## Sb2RuFeO6 (space group Cm)
PBEsol results
D(E) averaged from about 0.2 eV below to about 0.2 eV above EF: 0.661 states/eV per atom
spin polarization near the Fermi level: -35.04 %
maximum local spin moment: 3.669 μB

## MnNiY (space group Pmma)
PBEsol results
D(E) averaged from about 0.2 eV below to about 0.2 eV above EF: 1.230 states/eV per atom
G_Hill: 39.77 GPa
E_Hill: 107.2 GPa
ν (Hill average): 0.347
longitudinal sound velocity vl (polycrystalline): 5.057 km/s
polycrystalline shear wave velocity: 2.445 km/s

## PdPtFe₄ (space group F-43m), moments aligned ↑↑↓↓
mBEEF results
D(E) averaged from about 0.2 eV below to about 0.2 eV above EF: 0.955 states/eV per atom
maximum local spin moment: 2.698 μB
total energy with respect to the ferromagnetically initialised state: 334.0 meV per Fe atom

## CaGe₂P₂ (space group R-3m)
r2SCAN results
D(E) averaged from about 0.2 eV below to about 0.2 eV above EF: 0.066 states/eV per atom